First-principles data

Q: What does LDA on r2SCAN+rVV10 geometries give for Sr_Hf at the 180° domain wall on (010) in polar orthorhombic HfO$_2$ (space group Pca2_1) (with the tetragonal pattern reversed and the polar layers in register, which is locally Pbca, charge -2, defect at (0, 0, 0) of the non-polar parent's cell, one defect per 53 Å² of wall) (remark: not checked against measurements; uncorrected for its images' field, which can attract the wall)?
A: The binding energy to the wall (positive if they attract) is 0.094 eV and the size of its energy difference between the two domains is 0.000 eV.

Task: estimate the r2SCAN+rVV10 result for F replacing a host O atom at the 180° domain wall lying in the (11$\bar{2}$0) plane of ferroelectric LiNbO$_3$ (R3c) (the Y wall, charge +1, defect at (0.625, 0.875, 0.25) of the non-polar parent's rhombohedral cell, one defect per 82 Å² of wall) (remark: not checked against measurements; uncorrected for its images' field, which can attract the wall).
Answer: binding energy to the wall (positive if they attract) 0.218 eV and size of its energy difference between the two domains 0.019 eV

Q: What does r2SCAN+rVV10 give for Mg in place of Hf paired with a vacancy of O at the 180° domain wall on (010) in polar orthorhombic (Pca21) Hf0.5Zr0.5O2 (with the tetragonal pattern reversed and the polar layers in register, which is locally Pbca, cations ordered in planes that alternate along c, charge 0, defect at (0, 0, 0) and (0.25, -0.25, 0.25) of the non-polar parent's cell, 3-fold O site, one defect per 53 Å² of wall) (remark: not checked against measurements)?
A: The binding energy to the wall (positive if they attract) is 0.029 eV and the size of its energy difference between the two domains is 0.001 eV.

Task: estimate the LDA on r2SCAN+rVV10 geometries result for a hydrogen ion (proton) bound to O at the 180° ferroelectric domain wall on (100) in polar orthorhombic (Pca2₁) HfO$_2$ (with the tetragonal pattern reversed and the polar layers in register, charge +1, defect at (0.25, 0.75, 0.25) of the non-polar parent's cell, 3-fold O site, one defect per 51 Å² of wall) (remark: not checked against measurements; uncorrected for its images' field, which can attract the wall).
Answer: binding energy to the wall (positive if they attract) 0.346 eV and size of its energy difference between the two domains 0.001 eV

Task: estimate the HSE06 on r2SCAN+rVV10 geometries result for a vacancy of O at the 180° domain wall on (010) in polar orthorhombic (Pca21) ZrO2 (with the tetragonal pattern reversed and the polar layers in register, which is locally Pbca, charge +2, defect at (0.25, 0.75, 0.25) of the non-polar parent's cell, 3-fold O site, one defect per 54 Å² of wall) (remark: not checked against measurements; uncorrected for its images' field, which can attract the wall).
Answer: binding energy to the wall (positive if they attract) -0.002 eV and size of its energy difference between the two domains 0.001 eV

Task: estimate the r2SCAN+rVV10 result for La in place of Zr paired with a vacancy of O at the 180° domain wall on (100) in polar orthorhombic (Pca21) ZrO2 (with the tetragonal pattern reversed and the polar layers in register, charge +1, defect at (0, 0, 0) and (0.25, -0.25, -0.25) of the non-polar parent's cell, 3-fold O site, one defect per 51 Å² of wall) (remark: not checked against measurements; the wall slides freely from some places; the wall is held partway through a step, so it depends on the defects' spacing; uncorrected for its images' field, which can attract the wall).
Answer: binding energy to the wall (positive if they attract) 0.820 eV

Task: estimate the r2SCAN on r2SCAN+rVV10 geometries result for Gd substituting for Hf at a (011)-oriented head-to-tail 90° domain wall in ferroelectric orthorhombic HfO$_2$ (Pca21) (a twin that exchanges b and c, by the operation (a,c,b), charge -1, defect at (0.5, 0.5, 0) of the non-polar parent's cell, one defect per 74 Å² of wall) (remark: not checked against measurements; the two domains differ here, though by symmetry they shouldn't; the periodic cell distorts the wall's potential step; the wall slides freely from some places; uncorrected for its images' field, which can attract the wall).
Answer: binding energy to the wall (positive if they attract) 0.183 eV

Task: estimate the r2SCAN on r2SCAN+rVV10 geometries result for Sr in place of Hf at the 180° domain wall on (100) in polar orthorhombic (Pca21) Hf0.5Zr0.5O2 (with the tetragonal pattern reversed and the polar layers in register, cations ordered in planes that alternate along c, charge -2, defect at (0, 0, 0) of the non-polar parent's cell, one defect per 51 Å² of wall) (remark: not checked against measurements; uncorrected for its images' field, which can attract the wall).
Answer: binding energy to the wall (positive if they attract) 0.271 eV and size of its energy difference between the two domains 0.008 eV

Task: estimate the r2SCAN+rVV10 result for Sc in place of Ga paired with O in place of N at the 180° domain wall on (21-30) in wurtzite GaN (an IDB* with a kink every 2½ cells, whose step moves those kinks, charge +1, defect at (0.333, 0.667, 0) and (-0.333, 0.333, 0) of the non-polar parent's cell, one defect per 87 Å² of wall) (remark: not checked against measurements; uncorrected for its images' field, which can attract the wall).
Answer: binding energy to the wall (positive if they attract) 0.290 eV and size of its energy difference between the two domains 0.000 eV

Q: What does LDA on r2SCAN+rVV10 geometries give for Al_Hf–V_O complex at the 180° (010) domain wall in orthorhombic Pca2_1 Hf$_{0.5}$Zr$_{0.5}$O$_2$ (with the tetragonal pattern kept and the polar layers in register, cations ordered in planes that alternate along c, charge +1, defect at (0, 0, 0) and (-0.25, -0.25, -0.25) of the non-polar parent's cell, 3-fold O site, one defect per 53 Å² of wall) (remark: not checked against measurements; the defect partly reverses its neighbours; the wall slides freely from some places; uncorrected for its images' field, which can attract the wall)?
A: The binding energy to the wall (positive if they attract) is 0.958 eV.

Task: estimate the r2SCAN+rVV10 result for Hf_Zr at the 180° domain wall on (100) in polar orthorhombic ZrO$_2$ (space group Pca2_1) (with the tetragonal pattern reversed and the polar layers in register, charge 0, defect at (0, 0, 0) of the non-polar parent's cell, one defect per 51 Å² of wall) (remark: not checked against measurements).
Answer: binding energy to the wall (positive if they attract) 0.004 eV and size of its energy difference between the two domains 0.000 eV

Task: estimate the PBEsol on r2SCAN+rVV10 geometries result for H⁺ bonded to N at the 180° (21$\bar{3}$0) domain wall in wurtzite AlN (an IDB* with a kink every 2½ cells, whose step moves those kinks, charge +1, one defect per 82 Å² of wall) (remark: not checked against measurements; the defect partly reverses its neighbours; uncorrected for its images' field, which can attract the wall).
Answer: binding energy to the wall (positive if they attract) 0.548 eV and size of its energy difference between the two domains 0.000 eV